Simulation summary

SrPbC4N4S4 (C2) (on the lattice of BaPbC4N4S4) was studied in SevenNet-l3i5 (machine-learned potential), where its lowest q = 0 optical phonon frequency ν_opt (minus sign if imaginary) equals 36.60 cm⁻¹. the calcium aluminum sulfide Ca3Al2S6 (R3) was studied in PET-OMAD-S (machine-learned potential), where its lowest q = 0 optical phonon frequency ν_opt (minus sign if imaginary) equals 51.45 cm⁻¹. Pb3CdSeTe3 (Amm2) was studied in GFN1-xTB (tight binding) (remark: doubtful: it relaxed to a cell whose proportions differ from the given one's by over 8%), where its lowest q = 0 optical phonon frequency ν_opt (minus sign if imaginary) equals 26.36 cm⁻¹. the hafnium chromium nitride Hf2CrN (Immm) (on the lattice of Hf2TiN) was studied in HSE06, where its lowest q = 0 optical phonon frequency ν_opt (minus sign if imaginary) equals 120.3 cm⁻¹. Within SevenNet-0 (machine-learned potential), GdOBr (P4/nmm) is found to have a lowest q = 0 optical phonon frequency ν_opt (minus sign if imaginary) of -196.4 cm⁻¹. Mg3MnSe2Te2 (R3m) was studied in r²SCAN (remark: not the ground state), where its lowest q = 0 optical phonon frequency ν_opt (minus sign if imaginary) equals 30.67 cm⁻¹. Within PBEsol, Sr6SnPbNF (F-43m) (on the lattice of Ca6SnPbNF) is found to have a lowest q = 0 optical phonon frequency ν_opt (minus sign if imaginary) of 34.67 cm⁻¹. In experiments on unstrained In2O3 (Ia-3), the electronic permittivity is 4.5 and the refractive index is 1.95 (at 1250 nm). bixbyite In2O3 (-1.2% biaxial strain in the (001) plane) was studied in r²SCAN, where its lowest q = 0 optical phonon frequency ν_opt (minus sign if imaginary) equals 97.12 cm⁻¹, its average electronic part of the relative permittivity equals 4.282 and its long-wavelength index of refraction (isotropic average) equals 2.069. Cd2HgS2Te (I-4m2) was studied in SevenNet-l3i5 (machine-learned potential), where its lowest q = 0 optical phonon frequency ν_opt (minus sign if imaginary) equals 33.47 cm⁻¹. Within HSE06, the W-Mo compound W2Mo (Cmmm) is found to have a lowest q = 0 optical phonon frequency ν_opt (minus sign if imaginary) of 127.2 cm⁻¹. Within PBEsol, the strontium copper germanide SrCuGe2 (R-3m) is found to have a lowest q = 0 optical phonon frequency ν_opt (minus sign if imaginary) of 102.4 cm⁻¹, an ab-plane electron-phonon resistivity at room temperature of 18.14 micro-ohm cm, a 300 K lattice-scattering resistivity along c of 27.73 micro-ohm cm, an electron-phonon coupling strength λ of 0.398 and a 300 K electron mean free path of 8.986 nm. MgGe2O5 (Cmcm) was studied in SevenNet-l3i5 (machine-learned potential), where its lowest q = 0 optical phonon frequency ν_opt (minus sign if imaginary) equals 112.0 cm⁻¹.